First-principles data

Q: What does DFT (PBEsol) give for the band of the symmetric Mo-N stretch of NH bonded to three Mo (one mode per cell) at the reacting site after the step NH2* → NH* + H* (earlier: NH2 is adsorbed alone) on bare Mo(110) surface (cell area 1.1 nm²) (remark: the product may have lower forms)?
A: The avg. bond length (stretching bonds) is 2.089 Å.

Q: What does DFT (PBEsol) give for the band of the antisymmetric C-H stretch of CH3 bonded to O (2 modes per cell) at the reacting site after the step O-H* + SiMe3(OMe) → O-SiMe2(OMe)* + CH4 on hydroxylated α-cristobalite SiO₂(101) (single silanols, 4.9 OH/nm²) (cell area 1.6 nm²) (remark: the product may have lower forms)?
A: The avg. bond length (stretching bonds) is 1.103 Å.

Q: What does r2SCAN+rVV10 give for the band of the symmetric N-C stretch of CH3 bonded to N (one mode per cell) at the reacting site after the step SiMe3(NMe2) → SiMe3* + NMe2* on bare W(110) surface (cell area 1.1 nm²) (remark: the product may have lower forms)?
A: The avg. bond length (stretching bonds) is 1.473 Å and the Cartesian force constant of the bonded pair projected onto the bond axis is 17.1 eV/Å².

Task: estimate the DFT (PBEsol) result for the band of the Ga-O stretch of OH bonded to Ga (one mode per cell) at the reacting site after the step O-AlCl2* + H2O → O-AlCl(OH)* + HCl (earlier: AlCl3 monomer binds at O-H and loses Cl as HCl) on amorphous InGaZnO₄ slab bearing 6.9 OH per square nanometer of surface (cell area 1.2 nm²) (remark: one small patch, and a learned potential made the glass; the product may have lower forms).
Answer: avg. bond length (stretching bonds) 1.834 Å

Q: What does rev-vdW-DF2 give for the band of the symmetric B-Cl stretch of Cl bonded to B (mixed with the Si-B stretch of B bonded to two Cl and Si; motion of the slab's own bonds; the lower in wavenumber of 2 such; one mode per cell) at the reacting site after the step Si-H* + BCl3 → Si-BCl2* + HCl on H-saturated Si(100)-2×1 (two H per dimer, one on each Si) (cell area 1.2 nm²) (remark: the product may have lower forms)?
A: The avg. bond length (stretching bonds) is 1.758 Å.

Task: estimate the rev-vdW-DF2 result for the band of the antisymmetric N-C stretch of CH3 bonded to N (mixed with the rock of CH3 bonded to N; the lower in wavenumber of 2 such; one mode per cell) at the reacting site after the step SiMe3(NMe2) → SiMe3* + NMe2* on bare Cu(111) (0.9 nm² cell) (remark: the product may have lower forms).
Answer: avg. bond length (stretching bonds) 1.469 Å

Task: estimate the DFT (PBEsol) result for the band of the C-H stretch of CH3 bonded to Si (the higher in wavenumber of 2 such; one mode per cell) at the reacting site after the step SiMe3(NMe2) → SiMe3* + NMe2* on pristine (0001) face of beta-Si₃N₄ (cell area 1.5 nm²) (remark: the product may have lower forms).
Answer: avg. bond length (stretching bonds) 1.099 Å

Q: What does DFT (PBEsol) give for the band of the O-H stretch of hydrogen-bonded OH bonded to two Al (the higher in wavenumber of 2 such; one mode per cell) at the reacting site before the step O-H* + O-HfCl3* → (O)2HfCl2* + HCl (earlier: HfCl4 binds at O-H and loses Cl as HCl) on hydroxylated α-Al2O3(0001), with 15.3 bridging OH per nm² (1.4 nm² cell)?
A: The avg. bond length (stretching bonds) is 0.979 Å.